Calculated properties

At the HISS level, a (11-20)-oriented slab of PbTe (lead telluride) (about 11 Å thick, with Hg for the outermost Pb) shows an electron affinity of 4.5 eV.
According to DFT (PBEsol), the (100) K2PdS2 surface (Pbam, No. 55) (6.8 Å film) has an electron affinity of 1.6 eV.
At the DFT-LDA level, the (010) surface of Rb2AgTaS4 (Fddd) (16.9 Å film) shows an electron affinity of 3.1 eV.
At the DFT-LDA level, an atomically thin sheet of BrF6HgP (remark: doubtful) shows an electron affinity of 7.5 eV.
At the DFT-LDA level, the (010) Ge2Sc2Se5 surface (Cm, No. 8) (10.9 Å film) shows an electron affinity of 3.8 eV.
At the DFT-LDA level, a neutral Br vacancy (next to 3 Ca) in a sheet of Ca2MnBr6 (27-atom cell) (remark: doubtful) shows an electron affinity of 3.9 eV.
According to r2SCAN meta-GGA, the (001) BBrMg2N2 surface (C2/c, No. 15) (12.2 Å film) has an electron affinity of 2.4 eV.
According to HSE03, the (100) AlBa2LiS4 surface (P21/m, No. 11) (13.7 Å film) has an electron affinity of 3.0 eV.
At the WC level, the (111) surface of K2Po (Fm-3m) (14.3 Å film) shows an electron affinity of 1.9 eV.
At the DFT (PBEsol) level, the (010) surface of CsPdBr3 (C2/m) (21.4 Å film) shows an electron affinity of 4.7 eV.
At the DFT (PBEsol) level, the (010) S6Sn5 surface (C2/m, No. 12) (11.2 Å film) shows an electron affinity of 4.5 eV.
According to HSE06 hybrid DFT, the (010) surface of HgZnSe2 (Cm) (8.3 Å film) has an electron affinity of 4.2 eV.
At the DFT-LDA level, the (11-20) Ba2O2SeTeZn2 surface (P3m1, No. 156) (10.5 Å film) shows an electron affinity of 2.6 eV.
According to r2SCAN+SOC, the (10-10) facet of KCrS2 (potassium chromium disulfide) (P-3m1, No. 164) (12.4 Å film) has an electron affinity of 3.1 eV.
At the DFT (PBEsol) level, the (010) BaCoO5Ta surface (C2/c, No. 15) (9.5 Å film) shows an electron affinity of 4.8 eV.
According to r2SCAN meta-GGA, the (001) InNaO6Si2 surface (C2/c, No. 15) (5.1 Å film) has an electron affinity of 4.3 eV.
At the r2SCAN meta-GGA level, the (010) α-lead dioxide surface (5.9 Å film) shows an electron affinity of 6.9 eV.
According to r2SCAN+rVV10, an atomically thin sheet of Cl2CrO2Tl (Pmm2, No. 25) (2 layers) (remark: doubtful) has an electron affinity of 6.3 eV.
At the HISS level, the (11-20) facet of NaSe (sodium diselenide) (P63/mmc, No. 194) (4.7 Å film) shows an electron affinity of 2.3 eV.
According to HISS, the (11-20) ordered Mg0.2Cd0.8S0.6Se0.4 surface (R3m, No. 160) (8.3 Å film) has an electron affinity of 3.8 eV.
According to r2SCAN+D3(BJ), an atomically thin sheet of BiGeTe3 (P-31m, No. 162) (1 layer) has an electron affinity of 4.1 eV.
At the rVV10 level, the (100) MgPbSe2 surface (C2/m, No. 12) (16.2 Å film) shows an electron affinity of 3.7 eV.
At the DFT (PBEsol) level, the (010) CdN2Si surface (Pna21, No. 33) (16.7 Å film) shows an electron affinity of 4.2 eV.
According to r2SCAN meta-GGA, an atomically thin sheet of ordered UO2Br0.25Cl0.75 (remark: doubtful) has an electron affinity of 6.0 eV.
At the HISS level, the (110) FrInO2 surface (I-42d, No. 122) (20.2 Å film) (remark: doubtful: the cell may not be fully relaxed) shows an electron affinity of 2.3 eV.
According to DFT (PBEsol), the (100) surface of In5GaAs2Sb4 (C2) (6.7 Å film) has an electron affinity of 4.5 eV.
According to HSE06 hybrid DFT, an atomically thin sheet of HfO6SiSn2 (R3, No. 146) (4 layers) (remark: doubtful) has an electron affinity of 2.1 eV.
At the BEEF-vdW level, a (010)-oriented slab of ordered Hg0.75Zn0.25S (about 8 Å thick (on the ordered crystal's own axes)) shows an electron affinity of 4.9 eV.
According to HSE06 hybrid DFT, the (100) LiO2RbZn surface (C2/m, No. 12) (14.3 Å film) has an electron affinity of 0.9 eV.
At the r2SCAN meta-GGA level, Ti_Sc in a sheet of ScSe2 (1 in 12) shows an electron affinity of 5.1 eV.
According to PBEsol+D3, an atomically thin sheet of SSb2Se2 (R3m, No. 160) (2 layers) (remark: doubtful) has an electron affinity of 5.8 eV.
At the HISS level, the (100) surface of Ba2SnBi2 (Cmc21) (9.4 Å film) shows an electron affinity of 2.4 eV.